reaction Al(N(CH3)2)(CH3)2* → Al(N(CH3)2)(CH3)* + CH3* on Mo(321)
functional: harmonic transition-state theory on optB88-vdW//rev-vdW-DF2
remark: the same calculation in rev-vdW-DF2 missed its lab check on barriers
log10 kf(200 °C) in s⁻¹: 12.6
log10 kf(300 °C) in s⁻¹: 12.7
log10 kf(400 °C) in s⁻¹: 12.8
log10 of the site-normalized backward rate constant in s⁻¹ at unit coverages, 300 °C: 6.5
log10 of the reactive sticking coefficient at 300 °C: 0.0

reaction AlH(Cp)* → AlH* + (Cp)* on Al-terminated γ-TiAl(110)
functional: harmonic transition-state theory on optB88-vdW//rev-vdW-DF2
remark: the same calculation in rev-vdW-DF2 missed its lab check on barriers
log10 kf(200 °C) in s⁻¹: 7.7
log10 kf(300 °C) in s⁻¹: 8.6
log10 kf(400 °C) in s⁻¹: 9.2
log10 of the site-normalized backward rate constant in s⁻¹ at unit coverages, 300 °C: 9.8

CH3C(CH)OH* dissociation to CH3C(CH)O* + H* on the RhAl(110) surface exposing both Al and Rh
functional: harmonic transition-state theory on RPBE//rev-vdW-DF2
log10 kf(200 °C) in s⁻¹: 11.1
log10 kf(300 °C) in s⁻¹: 11.5
log10 kf(400 °C) in s⁻¹: 11.9
log10 of the site-normalized backward rate constant in s⁻¹ at unit coverages, 300 °C: 4.8

decomposition step of surface-bound cyclic CCHCHCHCH to cyclic CCCHCHCH plus adsorbed H on Ru(10-11)
functional: harmonic transition-state theory on rev-vdW-DF2
remark: this method missed its lab check on barriers
log10 kf(200 °C) in s⁻¹: 8.2
log10 kf(300 °C) in s⁻¹: 9.1
log10 kf(400 °C) in s⁻¹: 9.8
log10 of the site-normalized backward rate constant in s⁻¹ at unit coverages, 300 °C: 7.3

CH3OH(ads) → CH3O(ads) + H(ads) on Rh(111) at a Cl precoverage of 6.0 nm⁻², slab cell with a surface area of 1.01 nm²
functional: harmonic transition-state theory on optB88-vdW//rev-vdW-DF2
remark: the same calculation in rev-vdW-DF2 missed its lab check on clean surfaces' barriers
log10 kf(200 °C) in s⁻¹: 3.2
log10 kf(300 °C) in s⁻¹: 4.9
log10 kf(400 °C) in s⁻¹: 6.1
log10 of the site-normalized backward rate constant in s⁻¹ at unit coverages, 300 °C: 8.9
log10 of the reactive sticking coefficient at 300 °C, neglecting site blocking by the layer: -4.9

TiSi(210) surface reaction SiCl2N(CH3)2* → SiClN(CH3)2* + Cl* (Si-terminated slab, cell edges b < c < a)
functional: harmonic transition-state theory on rev-vdW-DF2
remark: this method missed its lab check on barriers
log10 kf(200 °C) in s⁻¹: 12.5
log10 kf(300 °C) in s⁻¹: 12.5
log10 kf(400 °C) in s⁻¹: 12.5
log10 of the site-normalized backward rate constant in s⁻¹ at unit coverages, 300 °C: 10.6

elementary step SiBrN(CH3)2* + * → SiN(CH3)2* + Br* on TaSi2(10-12) with Si termination
functional: harmonic transition-state theory on RPBE//rev-vdW-DF2
log10 kf(200 °C) in s⁻¹: 8.5
log10 kf(300 °C) in s⁻¹: 9.4
log10 kf(400 °C) in s⁻¹: 10.0
log10 of the site-normalized backward rate constant in s⁻¹ at unit coverages, 300 °C: 4.6

the reaction CH2N* → CH2* + N* on Si-terminated Mo3Si(110)
functional: harmonic transition-state theory on RPBE//rev-vdW-DF2
log10 kf(200 °C) in s⁻¹: -1.8
log10 kf(300 °C) in s⁻¹: 0.9
log10 kf(400 °C) in s⁻¹: 2.8
log10 of the site-normalized backward rate constant in s⁻¹ at unit coverages, 300 °C: 3.1

dissociation of adsorbed CH3C into adsorbed CH2C and an adsorbed H atom on Si-terminated MnP-type RhSi(011) (axes b < a < c)
functional: harmonic transition-state theory on RPBE//rev-vdW-DF2
log10 kf(200 °C) in s⁻¹: 5.9
log10 kf(300 °C) in s⁻¹: 7.0
log10 kf(400 °C) in s⁻¹: 7.9
log10 of the site-normalized backward rate constant in s⁻¹ at unit coverages, 300 °C: 6.1

SiClCH3(ads) → SiCH3(ads) + Cl(ads) on Si-terminated tetragonal WSi2(112)
functional: harmonic transition-state theory on RPBE//rev-vdW-DF2
log10 kf(200 °C) in s⁻¹: 9.1
log10 kf(300 °C) in s⁻¹: 9.7
log10 kf(400 °C) in s⁻¹: 10.1
log10 of the site-normalized backward rate constant in s⁻¹ at unit coverages, 300 °C: 6.0

decomposition step of surface-bound cyclic CCH2CH2CHCHCH2CH2CH to cyclic CCH2CH2CCHCH2CH2CH plus adsorbed H on Ir(211)
functional: harmonic transition-state theory on RPBE//rev-vdW-DF2
log10 kf(200 °C) in s⁻¹: 9.7
log10 kf(300 °C) in s⁻¹: 10.2
log10 kf(400 °C) in s⁻¹: 10.6
log10 of the site-normalized backward rate constant in s⁻¹ at unit coverages, 300 °C: 7.4

decomposition of surface-bound W(CH3) to surface-bound W(CH2) and hydrogen adatom on W(110)
functional: harmonic transition-state theory on r²SCAN+rVV10//rev-vdW-DF2
remark: the same calculation in rev-vdW-DF2 missed its lab check on barriers
log10 kf(200 °C) in s⁻¹: 7.7
log10 kf(300 °C) in s⁻¹: 8.4
log10 kf(400 °C) in s⁻¹: 8.8
log10 of the site-normalized backward rate constant in s⁻¹ at unit coverages, 300 °C: 4.1

surface reaction SiCl2N(C(CH3)(NCH3))(CH3)(ads) → Me-amd(ads) + SiCl2(ads) on CoSi(100) (Co/Si termination), Me-amd: N,N'-dimethylacetamidinate
functional: harmonic transition-state theory on optB88-vdW//rev-vdW-DF2
remark: the same calculation in rev-vdW-DF2 missed its lab check on barriers
log10 kf(200 °C) in s⁻¹: 7.3
log10 kf(300 °C) in s⁻¹: 8.3
log10 kf(400 °C) in s⁻¹: 9.0
log10 of the site-normalized backward rate constant in s⁻¹ at unit coverages, 300 °C: 9.6

the reaction Ta(CH3)Cl4* + H* → TaCl4* + CH4* on Al-terminated Al3Ta(110)
functional: harmonic transition-state theory on optB88-vdW//rev-vdW-DF2
remark: the same calculation in rev-vdW-DF2 missed its lab check on barriers; a lower minimum lies just before the saddle
common logarithm of the rate constant of the forward reaction in s⁻¹ per site, at 200 °C and unit coverages: 6.9
common logarithm of the rate constant of the forward reaction in s⁻¹ per site, at 300 °C and unit coverages: 7.8
common logarithm of the rate constant of the forward reaction in s⁻¹ per site, at 400 °C and unit coverages: 8.5

CH3CH(CH3)NCCH3* dissociation to CH3CH(CH3)NCCH2* + H* on the NiAl(110) surface exposing both Al and Ni
functional: harmonic transition-state theory on optB88-vdW//rev-vdW-DF2
remark: the same calculation in rev-vdW-DF2 missed its lab check on barriers
log10 kf(200 °C) in s⁻¹: 0.7
log10 kf(300 °C) in s⁻¹: 2.7
log10 kf(400 °C) in s⁻¹: 4.0
log10 of the site-normalized backward rate constant in s⁻¹ at unit coverages, 300 °C: 5.9

Ti(NH3)Br3* dissociation to Ti(NH3)Br2* + Br* on the TiN(100) surface exposing both N and Ti
functional: harmonic transition-state theory on RPBE//rev-vdW-DF2
log10 kf(200 °C) in s⁻¹: 6.9
log10 kf(300 °C) in s⁻¹: 8.0
log10 kf(400 °C) in s⁻¹: 8.8
log10 of the site-normalized backward rate constant in s⁻¹ at unit coverages, 300 °C: 9.9

CH3CH(CH2)CH3* dissociation to CH3CH(CH)CH3* + H* on the CoAl(110) surface exposing both Al and Co
functional: harmonic transition-state theory on optB88-vdW//rev-vdW-DF2
remark: the same calculation in rev-vdW-DF2 missed its lab check on barriers
log10 kf(200 °C) in s⁻¹: 10.6
log10 kf(300 °C) in s⁻¹: 11.0
log10 kf(400 °C) in s⁻¹: 11.4
log10 of the site-normalized backward rate constant in s⁻¹ at unit coverages, 300 °C: 6.4

the reaction HF* + O* → OH* + F* on Cu(111)
functional: harmonic transition-state theory on RPBE//rev-vdW-DF2
remark: a lower minimum lies just before the saddle
common logarithm of the rate constant of the forward reaction in s⁻¹ per site, at 200 °C and unit coverages: 11.7
common logarithm of the rate constant of the forward reaction in s⁻¹ per site, at 300 °C and unit coverages: 11.6
common logarithm of the rate constant of the forward reaction in s⁻¹ per site, at 400 °C and unit coverages: 11.5

the reaction CNH* → NH* + C* on Al-terminated Al3Ti(110)
functional: harmonic transition-state theory on rev-vdW-DF2
remark: this method missed its lab check on barriers
log10 kf(200 °C) in s⁻¹: 7.9
log10 kf(300 °C) in s⁻¹: 8.8
log10 kf(400 °C) in s⁻¹: 9.4
log10 of the site-normalized backward rate constant in s⁻¹ at unit coverages, 300 °C: 0.9

the reaction Hacac* → acac* + H* on Al/Ir-terminated IrAl(110), Hacac: acetylacetone (enol), acac: acetylacetonate
functional: harmonic transition-state theory on optB88-vdW//rev-vdW-DF2
remark: the same calculation in rev-vdW-DF2 missed its lab check on barriers
log10 kf(200 °C) in s⁻¹: 10.1
log10 kf(300 °C) in s⁻¹: 10.5
log10 kf(400 °C) in s⁻¹: 10.9
log10 of the site-normalized backward rate constant in s⁻¹ at unit coverages, 300 °C: 4.2
log10 of the reactive sticking coefficient at 300 °C: 0.0

the reaction cyclo[C(CH2CH3)CH2CH2CHCH]* → EtCpH* + H* on Si-terminated NiSi2(111), EtCpH: 1-ethylcyclopentadiene
functional: harmonic transition-state theory on r²SCAN+rVV10//rev-vdW-DF2
remark: the same calculation in rev-vdW-DF2 missed its lab check on barriers; the barrier may be too low, as DFT didn't follow the whole path
log10 kf(200 °C) in s⁻¹: 1.3
log10 kf(300 °C) in s⁻¹: 3.3
log10 kf(400 °C) in s⁻¹: 4.7
log10 of the site-normalized backward rate constant in s⁻¹ at unit coverages, 300 °C: 4.7

elementary step *SiCl2F → *SiCl2 + *F on tetragonal-phase MoSi2(110) with mixed Mo/Si termination
functional: harmonic transition-state theory on r²SCAN+rVV10//rev-vdW-DF2
remark: the same calculation in rev-vdW-DF2 missed its lab check on barriers; no saddle was found on the path
log10 kf(200 °C) in s⁻¹: 5.9
log10 kf(300 °C) in s⁻¹: 7.4
log10 kf(400 °C) in s⁻¹: 8.4
log10 of the site-normalized backward rate constant in s⁻¹ at unit coverages, 300 °C: 12.5

SiH3SiH(a) → SiH3(a) + SiH(a) at the Si-terminated Mo5Si3(110) surface
functional: harmonic transition-state theory on RPBE//rev-vdW-DF2
remark: the saddle is mainly another motion than the bond's breaking
log10 kf(200 °C) in s⁻¹: 6.6
log10 kf(300 °C) in s⁻¹: 7.7
log10 kf(400 °C) in s⁻¹: 8.5
log10 of the site-normalized backward rate constant in s⁻¹ at unit coverages, 300 °C: 3.1

reaction Nb(cyclo[CCHCHCHCH])(Cp)* → Nb(Cp)* + cyclo[CCHCHCHCH]* on Si-terminated NbSi2(10-12)
functional: harmonic transition-state theory on optB88-vdW//rev-vdW-DF2
remark: the same calculation in rev-vdW-DF2 missed its lab check on barriers; the barrier may be far too high, as the path may not begin at the reactant's lowest pose
log10 kf(200 °C) in s⁻¹: 6.2
log10 kf(300 °C) in s⁻¹: 7.5
log10 kf(400 °C) in s⁻¹: 8.5